Simulation summary

With PBE, we obtain for LaMn3Rh4O12 (Im-3) an E_f of -1.4 eV per atom.
Calculations on Cs3TmO3 (C2/m, no. 12) with HSE06 (remark: 4f levels left out) yield a theoretical smallest direct gap of 3.74 eV.
Calculations on FeOCl (Pmmn) with r2SCAN yield a magnetic moment of 0.0 μ_B/atom.
With r2SCAN, we obtain for ScTaO4 (Pc) a mass density of 7.40 g cm⁻³, an E_compound − E_competing phases of 31 meV/atom and a cohesive energy of 7.34 eV per atom.
Calculations on NaLiTcO4 (Imma, no. 74) with r2SCAN yield a maximum magnetic moment on an individual atom of 0.48 Bohr magnetons, a magnetisation μ_0M of 0.14 T and an energy of the lowest non-ferromagnetic order relative to the ferromagnetic state of 14 meV per magnetic atom.
Calculations on LiAgCl2 (P63mc, no. 186) with r²SCAN+rVV10 yield an average volume per atom of 19 Å3/atom.
Calculations on CeBiSe2F2 (R-3m, no. 166) with r²SCAN+rVV10 (remark: the magnetic order is undecided) yield a magnetic moment of 0.2 μ_B/atom.
With r²SCAN+rVV10, we obtain for LuIrF6 (R-3, no. 148) a mass density of 7.31 g cm⁻³, an E_compound − E_competing phases of 82 meV/atom and a cohesive energy of 5.10 eV per atom.
With r2SCAN, we obtain for LiNi3O6 (R3) a mass density of 5.41 g cm⁻³, an E_compound − E_competing phases of 60 meV/atom, a cohesive energy of 4.41 eV per atom and a Fermi-level density of states of 0.22 per eV per atom.
Calculations on DyRu2B2 (Fddd, no. 70) with PBE yield an E_f of -0.5 eV per atom.
With r2SCAN, we obtain for Sr3Al2Si4 (P-62m, no. 189) a magnetic moment of 0.0 μ_B/atom.
Calculations on Sr4FeO5 (Cmcm) with r²SCAN+U yield a maximum magnetic moment on an individual atom of 3.30 Bohr magnetons, a magnetisation μ_0M of 0.00 T and an energy of the lowest non-ferromagnetic order relative to the ferromagnetic state of -74 meV per magnetic atom.
With r2SCAN, we obtain for CsNiO (Cmcm, no. 63) a mass density of 4.57 g cm⁻³, an E_compound − E_competing phases of 46 meV/atom and a cohesive energy of 3.77 eV per atom.
Calculations on KLiBe2H6 (C2) with r2SCAN yield a theoretical electronic band gap of 4.8 eV.
With r2SCAN, we obtain for CaTiMoO5 (Pmn21, no. 31) a mass density of 4.16 g cm⁻³, an E_compound − E_competing phases of 183 meV/atom and a cohesive energy of 6.09 eV per atom.
With HSE06, we obtain for Cs2CuAuBr6 (P42/mnm) a theoretical electronic band gap of 0.9 eV.